First-principles data

- tetragonal Cu$_{2}$MgTiS$_{4}$ in #121: r2SCAN longitudinal piezoelectric e constant maximised over direction 0.15 C m⁻², maximum d$_{33}$ over all directions 2.4 pC/N, max. shear d coefficient 7.4 pC/N, magnitude of the hydrostatic piezoelectric strain constant 0.0 pC/N, maximum longitudinal piezoelectric voltage coefficient 23.4 mV m/N, square of the maximum thickness-mode electromechanical coupling factor 0.2 %
- orthorhombic Ag$_{5}$VS$_{4}$F$_{2}$ in #38: r2SCAN longitudinal piezoelectric e constant maximised over direction 0.72 C m⁻², magnitude of the hydrostatic piezoelectric strain constant 5.9 pC/N, square of the maximum thickness-mode electromechanical coupling factor 6.1 %, highest e$_{31}$,f under substrate clamping 1.39 C m⁻²
- ZnInGaTeSe3 in P1: r2SCAN+rVV10 and r2SCAN longitudinal piezoelectric e constant maximised over direction 0.25 C m⁻², maximum d$_{33}$ over all directions 3.9 pC/N, max. shear d coefficient 7.6 pC/N, magnitude of the hydrostatic piezoelectric strain constant 0.5 pC/N, maximum longitudinal piezoelectric voltage coefficient 41.9 mV m/N, square of the maximum thickness-mode electromechanical coupling factor 0.8 %
- K2MnV2O7 in P-421m: r2SCAN+U and HSE06 longitudinal piezoelectric e constant maximised over direction 0.04 C m⁻², maximum d$_{33}$ over all directions 0.7 pC/N, max. shear d coefficient 5.6 pC/N, magnitude of the hydrostatic piezoelectric strain constant 0.0 pC/N, maximum longitudinal piezoelectric voltage coefficient 12.4 mV m/N, square of the maximum thickness-mode electromechanical coupling factor 0.1 %